{"formula": "short-circuited Al(001)/wurtzite Al0.67Sc0.33N(0001)/Al(001) capacitor", "case": "single-domain film of 8 cation layers, minority cations ordered in zigzag chains, sharp interfaces, fcc Al electrodes strained to the film lattice", "xc": "HSE06 band edges on the r2SCAN+rVV10 line-up", "remark": "this method missed its lab check; an electrode reconstructed", "electron SBH at the interface on the tail side of the polarization vector [eV]": 0.90, "Φ_n (P pointing toward the interface) [eV]": 1.55, "depth of the valence-band maximum below the electrode Fermi level (P away from the interface) [eV]": 3.38, "depth of the valence-band maximum below the electrode Fermi level (P toward the interface) [eV]": 2.73}
{"formula": "aqueous reaction in which the HO2⁻ anion oxidizes the germanium–tin bond of the GeSn model cluster GeF3-SnH3", "case": "3 further explicit waters, etchant at 1 mol/L", "xc": "PBE0-D3(BJ)/SMD//B3LYP-D4", "remark": "this method missed its lab check", "Gibbs free energy of the reactant complex relative to the separated reactants at 25 °C [kJ/mol]": 59.3, "Gibbs free energy of the product complex relative to the separated reactants at 25 °C [kJ/mol]": -395.7}
{"formula": "amorphous phase of In-Ga-Zn-O with 2:1:2 cation stoichiometry", "case": "O atom (bonded to 2 In, 1 Ga and 1 Zn at 1.90 to 2.36 Å), undefected host, quenched structure no. 3", "xc": "LAK on r2SCAN geometries", "remark": "such values missed their lab check; a learned potential made the glass", "¹⁷O quadrupolar coupling constant C_Q [MHz]": -3.63}
{"formula": "B2(ads) → 2 B(ads) on mixed-terminated (Al/Ni) NiAl(110)", "xc": "harmonic transition-state theory on RPBE//rev-vdW-DF2", "remark": "the saddle has no imaginary mode on a rigid slab; the surface itself rearranges", "common logarithm of the rate constant of the back reaction in s⁻¹ per site, at 300 °C and unit coverages": 5.1}
{"formula": "interstitial O in amorphous In-Ga-Zn oxide (In:Ga:Zn = 10:1:1)", "case": "at a site where it rests at charge 0 as a peroxide ion, with O bonded to In at 2.28 Å, In at 2.28 Å, and O bonded to Ga at 1.92 Å, In at 2.23 Å, In at 2.60 Å", "xc": "HISS", "remark": "a learned potential made the glass; not checked against measurements, and a related check on crystals missed; a single hole may be bound too weakly; one site in one model; includes a lasting rearrangement of the glass", "E_CBM - E(0/−1) [eV]": 0.86, "E_CBM - E(−1/−2) [eV]": 1.27, "E(0/−1) - E_VBM [eV]": 2.08, "E(−1/−2) - E_VBM [eV]": 1.68}
{"formula": "amorphous form of InGaZnO4", "case": "Zn atom (bonded to 4 O; 3.79 Å from the defect) at interstitial H (charge -1; as H on metal; nearest metals Zn at 1.7 Å, Zn at 1.8 Å, In at 2.2 Å, Zn at 2.5 Å and In at 3.2 Å)", "xc": "LAK on r2SCAN geometries", "remark": "such values missed their lab check; a learned potential made the glass; usually not the lowest form at this charge", "⁶⁷Zn quadrupole coupling constant (C_Q) [MHz]": -15.4}
{"formula": "vacancy-compensated Gd-doped Pca2₁ Hf0.5Zr0.5O2, Gd on 6.25% of cation sites and vacancies on 1.56% of O sites", "case": "(001) film, ε_xx = ε_yy = -1%, single SQS cell (Hf15Zr15Gd2O63)", "xc": "r2SCAN", "remark": "not checked against measurements", "average low-frequency dielectric constant at constant strain": 22.9, "out-of-plane static dielectric constant at fixed strain": 25.1, "tr(ε_∞)/3": 4.82, "ε_11^S (static, a = long axis)": 19.8, "static relative permittivity ε_r along the b axis at constant strain": 23.8, "static dielectric constant along the polar c axis at fixed strain": 25.1}
{"formula": "beta-gallium(III) oxide", "case": "Cd replacing Ga (Cd_Ga), at the 4i position with 6 O nearest neighbours at 2.00 Å on average", "xc": "DD-RSH-CAM", "remark": "may be too shallow; this method missed its lab check on levels", "PL FWHM (300 K, electron capture, initial charge 0) [eV]": 0.72}
{"formula": "gas-phase reaction InMe2(OiPr) → InMe2 + OiPr", "xc": "a collision-limit estimate on PBE0-D3(BJ)", "remark": "not checked against measurements", "upper bound on log10(k∞/s⁻¹) at 200 °C": -16.1, "upper bound on log10(k∞/s⁻¹) at 300 °C": -9.9, "upper bound on log10(k∞/s⁻¹) at 400 °C": -5.5}
{"formula": "bare W(110)", "case": "Br atom (bonded to Hf, and to 2 W of the surface; one of 2 alike) of intact adsorbed HfBr4, coverage 0.88 per nm²", "xc": "PBEsol ΔSCF on r2SCAN+rVV10 geometries", "remark": "not checked against measurements; at best metastable, as a reacted form is lower", "Br 3d5/2 binding energy shift relative to Br bonded to Hf in gas-phase HfBr4 (work function of the adsorbate-free surface added) [eV]": -1.47}
{"formula": "BPSG with an atomic ratio B:P:Si = 3:2:14 (modeled as Si28B6P4O75)", "case": "reaction B-O + H2O → B-OH + H-O of one molecule with one B-O bond, at a single typical bond 1.38 Å long, where the attacked boron has 3 B–O bonds and the leaving oxygen has 1 O–B and 1 O–P bonds 142° apart", "xc": "PBE0-D3(BJ) on r2SCAN+rVV10 geometries", "remark": "the glass is a bond-switching model", "calculated E_g (Γ point, unreacted cell without the molecule) [eV]": 7.81, "calculated E_g(Γ) of the cell in the reactant complex [eV]": 7.75, "calculated transition-state band gap at Γ [eV]": 7.35, "calculated product-state energy gap of the cell at the Gamma point [eV]": 7.74}
{"formula": "OH on chlorine-terminated monoclinic HfO2(-111) with terminal and bridging Cl densities of 2.3 and 6.9 per nm²", "case": "molecular adsorbate, areal density 0.76 nm⁻²", "xc": "rev-vdW-DF2//r2SCAN+rVV10", "remark": "not checked against measurements; a bond of the surface opens", "adsorption energy, defined as E(adsorbate/surface) − E(surface) − E(free adsorbate) [eV]": -2.23}
{"formula": "gaseous C6H5Cl", "case": "name: chlorobenzene", "xc": "ωB97M-V without VV10//ωB97X-D3(BJ)", "permanent electric dipole moment [D]": 1.70, "isotropic static electronic polarizability [Å3]": 12.4}
{"formula": "gas-phase dissociative electron attachment e⁻ + AsH2(NMe2) → AsH(NMe2) + H⁻", "xc": "PBE0-D3(BJ)//ωB97X-D3(BJ)", "remark": "not checked against measurements", "thermodynamic threshold energy at 0 K [eV]": 2.15}
{"formula": "[CoF2(OH)(H2O)]- in aqueous media", "case": "tetrahedral, quartet", "xc": "B3LYP-D4/C-PCM with no outer waters", "maximum harmonic vibrational wavenumber [1/cm]": 3822}
{"formula": "gas-phase reaction [Ga(OH)3]2 → 2 Ga(OH)3", "xc": "ωB97M(2)//PBE0-D3(BJ)", "remark": "not checked against measurements", "ΔH_298K of dissociation [kJ/mol]": 177.7}